Compound, Symmetry, System, measured, Theory, Remark, Result
τ-AlMn, -, "zirconium-for-aluminum substitution, site fraction 1/16", -, HISS, -, "near-Fermi-level density of states (DOS, window half-width ≈ 0.4 eV) 0.324 states/eV per atom; spin polarization near EF -40.90 %; total spin moment per cell 55 μ_B; largest local magnetic moment (spin contribution) 3.800 μ_B"
AlLiK2H6, Fm-3m, -, AlLiK2H6 (R-3m): density = 1.571 g/cm³, GGA-PBEsol, -, a-axis length 7.713 Å; ρ 1.711 g/cm³; mean NN distance 2.001 Å; average distance from K to its 12 nearest neighbors 2.731 Å
Cu4RuY5, -, "thin (110)-oriented layer, around 7 angstroms thick, outermost copper swapped out for palladium", -, GGA-PBEsol, -, calculated energy gap 0.0 eV
MgPdAuZn5, C2/m, -, -, PET-MAD-S 1.6 (machine-learned potential), -, transverse acoustic velocity vT in polycrystalline form 1.883 km s⁻¹; θD from elastic constants 252.3 K
Sr2BaTe2S, C2/c, -, -, HSE06 hybrid DFT, -, calculated energy gap 2.5 eV
Al6TaTi5, Cmmm, "neutral antisite aluminum on the titanium sublattice (next to 8 Al, 1 Ta and 3 Ti), 36-atom cell, μi = μi(pure element)", -, optB88-vdW, doubtful: it includes the strain energy of another functional's geometry, formation enthalpy 0.3 eV
1T-SiTe2, P-3m1, "selenium-for-silicon substitution, with 25% selenium", -, rVV10, -, "near-Fermi-level density of states (DOS, window half-width ≈ 0.4 eV) 0.515 states/eV per atom"
Pd6Cu5Ge, Cmmm, "(010) surface, 18.9 Å film", -, r2SCAN+D3(BJ)-ATM, -, electron work function 4.8 eV